PBEsol on HSE06 geometries gives an O dangling bond (backed by one Si) (charge -1; 5.5 Å into the amorphous SiO2 from the interface; nearest its centre are O at 0.0 Å, Si at 1.5 Å and O at 2.7 Å) in a stack of SiO2 on Si(001) under 1.5% biaxial tension (remark: atoms' shifts narrowly missed their lab check; one small model of the interface) a defect-induced ΔEB(O 1s) (initial state, one atom 3.0 Å from the defect center, lower of 2 distinct values there) of -1.10 eV, an initial-state O 1s core-level shift (CLS) in binding energy due to the defect for a single atom at 3.0 Å from its centre (higher in value of 2 inequivalent sites there) of -0.88 eV, a defect-induced ΔEB(Si 2p) (initial state, one atom 3.3 Å from the defect center, lower of 2 distinct values there) of -1.07 eV, an initial-state Si 2p core-level shift (CLS) in binding energy due to the defect for a single atom at 3.3 Å from its centre (higher in value of 2 inequivalent sites there) of -0.85 eV, an initial-state Si 2p BE with the defect minus that without it, for one atom 3.4 Å from the defect center of -1.05 eV and an initial-state O 1s BE with the defect minus that without it, for one atom 3.6 Å from the defect center of -0.79 eV.

PBEsol on HSE06 geometries predicts that an O vacancy (charge +2; 5.5 Å into the amorphous HfO2 from the interface; nearest its centre are O at 2.1 Å, Hf at 2.2 Å and Hf at 2.3 Å) in a stack of amorphous SiO2 capped with amorphous HfO2 (remark: atoms' shifts narrowly missed their lab check; one small model of the interface) has an initial-state O 1s BE with the defect minus that without it, for one atom 3.7 Å from the defect center of 0.35 eV, an initial-state Hf 4f BE with the defect minus that without it, for one atom 3.8 Å from the defect center of 0.33 eV and an initial-state O 1s BE with the defect minus that without it, for one atom 3.9 Å from the defect center of 0.66 eV.

PBEsol on r²SCAN geometries predicts that Al on Hf's site (3.1 Å into the amorphous HfO2 from the electrode's outer plane; nearest its centre are Al at 0.0 Å, O at 1.8 Å and O at 1.8 Å) in a stack of TiN(001)/a-HfO2/TiN(001) stack with 5.2 extra O atoms per nm² (remark: atoms' shifts narrowly missed their lab check; one small model of the interface; the stack has a lower, rebuilt form; includes a wider rearrangement of the stack) has a defect-induced initial-state O 1s binding-energy shift averaged over 2 atoms 1.8 Å from the defect center of -0.29 eV, an initial-state ΔBE(O 1s) due to the defect (avg. of 2 atoms, lower ΔBE of 2 site types 1.9 Å from defect center) of -0.12 eV, an initial-state O 1s core-level shift (CLS) in binding energy due to the defect for a single atom at 1.9 Å from its centre (higher in value of 2 inequivalent sites there) of 0.01 eV, an initial-state Hf 4f BE with the defect minus that without it, for one atom 3.1 Å from the defect center of 0.09 eV, an initial-state Hf 4f BE with the defect minus that without it, for one atom 3.2 Å from the defect center of 0.04 eV and an initial-state Hf 4f BE with the defect minus that without it, for one atom 3.3 Å from the defect center of -0.04 eV.